First-principles data

Q: What does GGA-PBEsol give for one adsorbed Cu atom at a B-type step (triangular microfacet) of Cu(111) with an alternating Cu–Si step edge (remark: the added element's arrangement is assumed)?
A: The energy at the step's foot relative to the terrace is -0.662 eV.

Q: What does r²SCAN+rVV10 give for a single Rh adatom at an A step (with a square microfacet), with In in every second site of its edge, of Rh(111) (remark: the slab's magnetism may be an artefact; the added element's arrangement is assumed)?
A: The energy at the step's foot relative to the terrace is -1.173 eV.

Q: What does r²SCAN+rVV10 give for a lone Ir adatom on stepped Ru(0001) at the B step (triangular microfacet) (remark: the program warned about an electronic state; the slab's magnetism may be an artefact)?
A: The energy at the step's foot relative to the terrace is -0.787 eV.

Q: What does GGA-PBEsol give for a single Ir adatom at an A-type step on Ir(111) with Cu in every other edge site (remark: the added element's arrangement is assumed)?
A: The energy at the step's foot relative to the terrace is -1.308 eV.